Calculated properties

| Compound | Symmetry | Theory | Calculated minimum direct energy gap [eV] | Bandgap calculated with spin–orbit coupling (SOC) [eV] | Calculated lowest direct energy gap with spin–orbit effects [eV] |
|---|---|---|---|---|---|
| orthorhombic AlBiS3 | Ama2 | HSE | 2.94 | 2.03 | 2.34 |